DFT results

We ran DFT (PBE) on CGeSi3 (space group C2/m) and found that its formation energy is 0.29 eV per atom.

When Sr2ZrTiO6 (space group P4/mmm) is calculated with r2SCAN meta-GGA (remark: doubtful: it includes the strain energy of another functional's geometry), the formation energy is -3.52 eV per atom.

When AgAlCuPt (space group Pmmm) is calculated with DFT-LDA, the formation energy is -0.39 eV per atom.

When PbSn4Se5 (space group I4/mmm) is calculated with DFT (PBE), the formation energy is -0.46 eV per atom.

When F8Ni2Y (space group I-42m) is calculated with PBE+U, the formation energy is -2.89 eV per atom.

We ran DFT-LDA on periclase (MgO) and found that its formation energy is -3.06 eV per atom. As measured, it has a formation enthalpy of -601.2 kJ/mol (periclase, 298 K).

We ran rSCAN on Ba4PbHf5O15 (space group P4/mmm) (remark: doubtful: it includes the strain energy of another functional's geometry) and found that its formation energy is -3.55 eV per atom.

When Au2Ga3Ir2Si3 (space group Pm) is calculated with DFT-LDA, the formation energy is -0.26 eV per atom.